{"formula": "hexagonal YF3", "sg": "P63/m", "xc": "r2SCAN", "mean on-site force constant Φii of Y [N/m]": 260, "mean on-site force constant Φii of F [N/m]": 115}
{"formula": "rhombohedral Lu2(CN2)3", "sg": "R-3c", "xc": "r2SCAN", "mean on-site force constant Φii of Lu [N/m]": 223, "mean on-site force constant Φii of C [N/m]": 901, "mean on-site force constant Φii of N [N/m]": 523}
{"formula": "cubic K3BiSe3", "sg": "P213", "xc": "r²SCAN+rVV10", "mean on-site force constant Φii of K [N/m]": 32, "mean on-site force constant Φii of Bi [N/m]": 135, "mean on-site force constant Φii of Se [N/m]": 69}
{"formula": "trigonal ZnPdTeO6", "sg": "P-31c", "xc": "r2SCAN", "mean on-site force constant Φii of Zn [N/m]": 84, "mean on-site force constant Φii of Pd [N/m]": 665, "mean on-site force constant Φii of Te [N/m]": 676, "mean on-site force constant Φii of O [N/m]": 244}
{"formula": "trigonal CaAg2Te2", "sg": "P-3m1", "xc": "r²SCAN+rVV10", "mean on-site force constant Φii of Ag [N/m]": 35, "mean on-site force constant Φii of Ca [N/m]": 58, "mean on-site force constant Φii of Te [N/m]": 89}
{"formula": "monoclinic SrBiO2(NO3)", "sg": "Cm", "xc": "r2SCAN", "mean on-site force constant Φii of Sr [N/m]": 111, "mean on-site force constant Φii of Bi [N/m]": 265, "mean on-site force constant Φii of N [N/m]": 934, "mean on-site force constant Φii of O [N/m]": 287}
{"formula": "orthorhombic Zr3N4", "sg": "Pnma", "xc": "r2SCAN", "mean on-site force constant Φii of Zr [N/m]": 286, "mean on-site force constant Φii of N [N/m]": 220}
{"formula": "BaHfSi3O9", "sg": "P-6c2", "xc": "r2SCAN", "mean on-site force constant Φii of Ba [N/m]": 73, "mean on-site force constant Φii of Hf [N/m]": 412, "mean on-site force constant Φii of Si [N/m]": 752, "mean on-site force constant Φii of O [N/m]": 331}
{"formula": "hexagonal Bi2Nb3S6", "sg": "P63/mcm", "xc": "r2SCAN", "mean on-site force constant Φii of Bi [N/m]": 56, "mean on-site force constant Φii of Nb [N/m]": 288, "mean on-site force constant Φii of S [N/m]": 178}
{"formula": "orthorhombic TbMoB4", "sg": "Pbam", "xc": "r2SCAN", "mean on-site force constant Φii of Tb [N/m]": 209, "mean on-site force constant Φii of Mo [N/m]": 391, "mean on-site force constant Φii of B [N/m]": 247}
{"formula": "trigonal Ca(SCN)2·4H2O", "sg": "P3221", "xc": "r²SCAN+rVV10", "mean on-site force constant Φii of Ca [N/m]": 124, "mean on-site force constant Φii of C [N/m]": 774, "mean on-site force constant Φii of O [N/m]": 563, "mean on-site force constant Φii of N [N/m]": 618, "mean on-site force constant Φii of H [N/m]": 268, "mean on-site force constant Φii of S [N/m]": 217}
{"formula": "orthorhombic SrCaZnSb2", "sg": "Cmc21", "xc": "r²SCAN+rVV10", "mean on-site force constant Φii of Sr [N/m]": 54, "mean on-site force constant Φii of Ca [N/m]": 80, "mean on-site force constant Φii of Zn [N/m]": 64, "mean on-site force constant Φii of Sb [N/m]": 95}